DFT results

[RPBE + dilute-defect thermodynamics with r²SCAN vibrations] Pt2Si (I4/mmm), Si vacancy (remark: the same calculation in r2SCAN missed its lab check on diffusion in compounds): log10 c_eq (per lattice site) at 400 °C, stoichiometric composition = -8.4, log10 c_eq (per lattice site) at 400 °C, Pt-rich by 0.2 at.% = -2.5, log10 c_eq (per lattice site) at 400 °C, Si-rich by 0.2 at.% = -19.1
[r²SCAN+rVV10] (101)-oriented α-cristobalite SiO2 with 4.9 single surface silanol groups per square nanometer, etch step (*O)GeF3 + HF(g) → *OH + GeF4(g) (HF breaking the last Ge-O back bond; once the site has reacted with 2 HF; Ge in place of the reacting Si atom; the site also has a dative bond to *OH), computational cell spanning 1.63 nm² in the surface plane (remark: not checked against measurements; the reference surface relaxed to a lower form): pre-reaction adsorption energy (negative = favorable) = -0.55 eV, reaction energy from separated reactants to separated products = 0.34 eV, energy of reaction for the most favourable site examined, with reactants and products at infinite separation = 0.29 eV